Simulation summary

Formula, Theory, Remark, Result
double-layer SrPSe3, r²SCAN+rVV10, this method failed a lab check: work of separation, work of separation 0.227 J/m²
cubic Ca3BiN(100) with an orthorhombic MgSiN2(100) overlayer, r²SCAN+rVV10, -, work of separation 1.59 J/m²; shortest distance across 1.73 Å; interface dipole 0.622 eV
Rh(001) coating on MgO(001) (rock salt type), r²SCAN+rVV10, this method failed a lab check: a work of adhesion's change between two substrates, work of separation 1.11 J/m²; work of adhesion (at most twice the metal's surface energy) 1.11 J/m²; contact angle 130 degrees
trigonal ZrSe2(0001) with a cubic BP(111)B overlayer, r²SCAN+rVV10, -, work of separation 0.416 J/m²; shortest distance across 2.10 Å; interface dipole 0.0262 eV
monoclinic Cu2SiS3(010) with a tetragonal Na3PaF8(110) overlayer, r²SCAN+rVV10, -, work of separation 0.823 J/m²; shortest distance across 1.62 Å; interface dipole 0.237 eV
cubic Ge(100) with a C49 ZrSi2(010) overlayer, r²SCAN+rVV10, this method failed a lab check: work of separation, work of separation 2.19 J/m²
"InSe(0001) [P63/mmc] with a face-centered cubic Al(111) overlayer, lattice match 2", r²SCAN+rVV10, this method failed a lab check: work of separation, work of separation 0.361 J/m²
I4/mmm La2O2Te(103) on F-43m LuNiSb(110), r²SCAN+rVV10, -, work of separation 1.04 J/m²; shortest distance across 2.12 Å; interface dipole -0.817 eV
Cu(001) coating on TiO2(001) (anatase structure), r²SCAN+rVV10, this method failed a lab check: a work of adhesion's change between two substrates, work of separation 1.16 J/m²; work of adhesion (at most twice the metal's surface energy) 1.16 J/m²; contact angle 115 degrees
cubic Lu2Ti2O7(100) with a cubic TiRu(100) overlayer, r²SCAN+rVV10, this method failed a lab check: work of separation, work of separation 2.09 J/m²
trirutile ZnSb2O6(101) with a hexagonal Cd(0001) overlayer, r²SCAN+rVV10, this method failed a lab check: work of separation, work of separation 1.29 J/m²
"cubic BaSnO3(110) with a cubic Co3O4(110) overlayer, lattice match 2", r²SCAN+rVV10, -, work of separation 2.78 J/m²; shortest distance across 1.89 Å; interface dipole 0.426 eV
"I4/mmm Ba2ZrO4(110) on P42/mnm TiO2(110), fit 2", r²SCAN+rVV10, -, work of separation 1.58 J/m²; shortest distance across 1.80 Å; interface dipole -1.46 eV
Ia-3 Dy2O3(110) on F-43m ZnTe(110), r²SCAN+rVV10, -, work of separation 0.536 J/m²; shortest distance across 1.90 Å; interface dipole -1.05 eV
Fm-3m La(111) on Fm-3m BaS(100), r²SCAN+rVV10, this method failed a lab check: work of separation, work of separation 0.775 J/m²
"hexagonal MoS2(0001) with a rhombohedral NaScO2(10-11) overlayer, lattice match 2", r²SCAN+rVV10, -, work of separation 0.328 J/m²; shortest distance across 2.71 Å; interface dipole -0.737 eV
I4/mmm MoSi2(110) on P-3m1 ZrTe2(0001), r²SCAN+rVV10, -, work of separation 0.900 J/m²; shortest distance across 2.76 Å; contact potential -0.824 eV
hexagonal AuSn(10-10) with a C49 ZrSi2(021) overlayer, r²SCAN+rVV10, -, work of separation 1.59 J/m²; shortest distance across 2.44 Å; contact potential 0.522 eV
cubic IrP3(100) with a CsCl-type TbMg(100) overlayer, r²SCAN+rVV10, this method failed a lab check: work of separation, work of separation 4.30 J/m²
tetragonal Ba3SiO5(110) with a TiO2(101) [I41/amd] overlayer, r²SCAN+rVV10, -, work of separation 1.61 J/m²; shortest distance across 1.78 Å; interface dipole 3.01 eV
orthorhombic Sn2S3(001) with an emplectite BiCuS2(001) overlayer, r²SCAN+rVV10, -, work of separation 0.281 J/m²; shortest distance across 2.34 Å; interface dipole 0.231 eV
"trigonal Ta2C(0001) with a hexagonal Mg(0001) overlayer, lattice match 2", r²SCAN+rVV10, -, work of separation 3.05 J/m²; shortest distance across 2.95 Å; contact potential -1.19 eV
tetragonal CuBSe2(110) with a hexagonal Ti(10-10) overlayer, r²SCAN+rVV10, this method failed a lab check: work of separation, work of separation 3.13 J/m²
cubic HfRu(100) with a tetragonal Fe2B(001) overlayer, r²SCAN+rVV10, -, work of separation 4.80 J/m²; shortest distance across 2.14 Å; contact potential 1.32 eV